According to r²SCAN+rVV10, tetragonal Zn3Be2SSe4 (I-4m2, No. 119) has an energy of formation of -0.89 eV/atom.